Compound & Symmetry & System & Method & Remark & Result \\
\hline
the gas-phase reaction Ru(tmm)(CO)2 + C6H5OH → RuH(OC6H5)(tmm)(CO)2 & - & second reactant: a molecular model of a phenolic hydroxyl; surface modeled: an oxidised carbon mask, or a resist; tmm: trimethylenemethane & transition-state theory with Eckart tunneling on r2SCAN-D4//ωB97X-D3(BJ) & not checked against measurements; in ωB97M-V at 300 °C it's limited by the product's own Gibbs energy, so only an upper bound; a species has a lower, rearranged form; a lower saddle may exist; needs a change of spin, so may be far slower; the path was sought to a higher form of the product, so it may be slower; a species is a high-lying triplet, not what would really form & log10 of the high-pressure rate constant k∞ (cm³ molecule⁻¹ s⁻¹) on the singlet potential energy surface at T = 100 °C -26.9; log10 of the high-pressure rate constant k∞ (cm³ molecule⁻¹ s⁻¹) on the singlet potential energy surface at T = 200 °C -24.1; log10 of the high-pressure rate constant k∞ (cm³ molecule⁻¹ s⁻¹) on the singlet potential energy surface at T = 300 °C -22.3; log10 of the high-pressure rate constant k∞ (cm³ molecule⁻¹ s⁻¹) on the singlet potential energy surface at T = 400 °C -21.0 \\
carbon & Fd-3m & substitutional Mg dopant adjacent to a substitutional Si dopant (MgC–SiC), charge +1, spin 1/2, about Cs symmetry, nucleus: C with 3 C at 1.52 to 1.53 Å and 1 Si at 1.82 Å, 4.18 Å from the atom with the most spin & r2SCAN on HSE06 geometries & probably depends on the cell's size; in a test radical the isotropic part was over 25% off the all-electron value & A_iso(¹³C) 19.8 MHz; axial component b of the carbon-13 hyperfine tensor (A∥ = a + 2b) 9.17 MHz \\